## SbI (space group P63/mmc, no. 194)
r2SCAN meta-GGA results
remark: doubtful
average band velocity magnitude at EF: 7.080 10⁵ m/s

## fcc Pd, (001)-plane biaxial strain: -3%
r2SCAN meta-GGA results
density of electronic states g(E) within roughly 0.2 eV on either side of the Fermi level: 1.931 states/eV per atom
average band velocity magnitude at EF: 3.090 10⁵ m/s
polarization-averaged intraband plasma energy: 7.511 eV
intraband plasma energy for polarisation parallel to the basal plane: 7.621 eV
Drude plasma frequency for light polarized along c: 7.285 eV
mean ρ0 × λ over crystal directions: 4.199 10⁻¹⁶ Ω m²
measured: unstrained Pd (Fm-3m): plasma energy = 5.5 eV, plasma energy = 6.5 eV (crystalline, Drude range up to 0.16 eV, damping 0.16 eV, optical)

## AlNbC2 (space group P3m1, no. 156)
DFT (PBEsol) results
remark: doubtful: the cell's symmetry or starting geometry may have kept it from a lower structure
crystal density: 4.904 g/cc
average nearest-neighbor distance ⟨dNN⟩: 2.064 Å
lattice parameter a: 3.574 Å
c-axis lattice parameter: 4.404 Å
average Al-site bond length (4 nearest neighbors): 2.096 Å

## NbSiC2 (space group P3m1, no. 156)
DFT (PBEsol) results
remark: doubtful
300 K lattice-scattering resistivity in the basal plane: 122.2 uOhm cm
ρph(300 K) along c: 85.61 uOhm cm
λep: 1.694
electron MFP at 300 K: 1.220 nm

## B2NP (space group Amm2), -1.5% uniaxial strain along [100]
PBE+D3 results
calculated direct gap Eg,dir: 1.098 eV

## InBP2 (space group P-4m2, no. 115)
DFT-LDA results
remark: doubtful
density of electronic states g(E) within roughly 0.2 eV on either side of the Fermi level: 0.027 states/eV per atom

## B2 AuLu, (001)-plane biaxial strain: +3%
DFT (PBE) results
basal-plane ρλ: 11.11 10⁻¹⁶ Ω m²
c-axis resistivity scaling figure of merit (ρ0λ): 13.03 10⁻¹⁶ Ω m²
mean in-plane stress σ∥ (positive = tensile): 4.575 GPa

## rock-salt SrSe
PBEsol on HSE06 bands with spin–orbit coupling results
electron mobility (directional average, 300 K): 52.05 cm2/V·s
μe along the stress axis at 300 K: 52.05 cm2/V·s
electron mobility μe at 300 K averaged over directions normal to the stress axis: 52.05 cm2/V·s